DFT results

crystal; symmetry; system; method; remark; result
diamond-cubic germanium; #227; substitutional iodine dopant, defects of charge +1, ignoring scattering from mobile carriers; PBEsol (partly with r2SCAN force constants) + T-matrix and Boltzmann transport; "the same calculation in r2SCAN missed its lab check on dopants that give free carriers; rough, as it's largely extrapolated to long waves; rough, as its electronic state depends on the k-points; the host's gap nearly or wholly closes in this functional; the force constants are rough"; lattice thermal conductivity at 300 K (1e21 defects/cm³) 7.89 W/(m K)
4H-silicon carbide; -; lanthanum-for-carbon substitution, 4H phase, La displaced from the C h site on relaxation, +3 charge state, without scattering by free carriers, isotropic average; PBEsol (partly with r2SCAN force constants) + T-matrix and Boltzmann transport; "the same calculation in r2SCAN missed its lab check on dopants that give free carriers; the defect's scattering is probably a little low; rough, as it's largely extrapolated to long waves; from a small supercell, whose images affect the defect strongly"; lattice thermal conductivity at 300 K (1e21 defects/cm³) 27.2 W/(m K)
corundum-type gallium oxide; -; zinc in an interstitial position, charge state +2, free-carrier scattering neglected, defect concentration 1 × 10²⁰ cm⁻³, directionally averaged; r2SCAN + T-matrix and Boltzmann transport; "this method missed its lab check on dopants that give free carriers; the defect's scattering is probably a little low"; "lattice thermal conductivity at 300 K (free paths limited by boundaries to 20 nm) 5.06 W/(m K); lattice thermal conductivity at 300 K (free paths limited by boundaries to 100 nm) 7.42 W/(m K); lattice thermal conductivity at 300 K (free paths limited by boundaries to 1000 nm) 10.8 W/(m K)"
zincblende gallium arsenide; #216; platinum in an interstitial position, charge q = 0, n_def = 1×10²⁰ cm⁻³; PBEsol (partly with r2SCAN force constants) + T-matrix and Boltzmann transport; "the same calculation in r2SCAN missed its lab check; rough, as an atom is too loosely held to be harmonic"; "lattice thermal conductivity at 300 K (free paths limited by boundaries to 20 nm) 4.36 W/(m K); lattice thermal conductivity at 300 K (free paths limited by boundaries to 100 nm) 7.45 W/(m K); lattice thermal conductivity at 300 K (free paths limited by boundaries to 1000 nm) 10.6 W/(m K)"